DFT results

ordered Ag2CdSn0.5Ge0.5S4 [Pm], at 1.5 GPa / r2SCAN / calculated E_gap: 0.93 eV